Computed values

According to DFT-PBEsol, monoclinic Cd₄STe₃ (space group Pm) has an average volume per atom of 31.6 Å³/atom.
According to HSE03, the (100) surface of Sc5InN6 (space group C2/m) (14.3 Å film) has a calculated smallest valence-to-conduction band gap at the same k-point of 0.988 eV.
At the DFT-PBEsol level, the (11-20) surface of GeSi2C2Sn (space group P3m1) (3.5 Å film) shows a calculated energy gap of 0.58 eV.
According to rev-vdW-DF2, CoO8I2 (space group R-3) has an average volume per atom of 14.4 Å³/atom.
At the DFT-r2SCAN level, a Ca atom occupying a Sr lattice site (Ca_Sr) in tetragonal NiSr₂TeO₆ (space group I4/m) (1/10 substitution) (remark: not the ground state) shows an a-axis length of 5.538 Å, a cell parameter along the c axis of 8.022 Å, an average of the 8 shortest interatomic distances from the doping site of 2.631 Å and a lattice volume change on a per-atom basis of -0.556 %.
According to WC, the (100) surface of TiCd (space group P4/nmm) (10.0 Å film) has a density of states within about 0.2 eV of the Fermi energy of 0.981 states/eV per atom.
At the PBE+D3(BJ) level, an As atom occupying a S lattice site (As_S) (site 1 of 6) in monoclinic Mo₃TaS₆Se₂ (space group Pm) (16.7% As-doped) shows a density of states within about 0.4 eV of the Fermi energy of 0.366 states/eV per atom.
At the DFT-PBE level, monoclinic In₃AlO₆ (indium aluminum oxide) (space group Cm) shows a me* of 0.20 m_e.
According to DFT-HSE06, an atomically thin sheet of monoclinic Pt₃HfS₃Se₅ (space group Pm) (1 layer thick) (remark: doubtful) has a VBM depth below vacuum of 5.90 eV.
At the DFT (LDA) level, an atomically thin sheet of rhombohedral GaS (gallium sulfide) (space group R3̄m) (1 layer thick) shows a conduction band minimum below the vacuum level of 3.95 eV.
According to r²SCAN+D3(BJ), a Re atom occupying a Mo lattice site (Re_Mo) (next to 5 S and 1 Se) in monoclinic Mo₃WS₅Se₃ (space group Pm) (1/6 substitution) has a calculated widest band gap in the vicinity of the Fermi level of 0.750 eV and a calculated highest occupied to lowest unoccupied eigenvalue gap of 0.000 eV.
At the DFT-PBEsol level, an O atom occupying a N lattice site (O_N) in monoclinic LiH₂N (space group C2) (1/8 substitution) (remark: doubtful: the moment doesn't fit the electron count, so bands are partly filled on this k-mesh) shows a total magnetic moment per cell of 0.624 Bohr magnetons and a highest spin magnetic moment among all atomic sites of 0.048 Bohr magnetons.